* nickel oxide (NiO) (No. 131), +2% [100] uniaxial strain, lateral dimensions fixed: r2SCAN strain energy Es 3.886 meV/atom, σ (uniaxial, tension positive) 6.267 GPa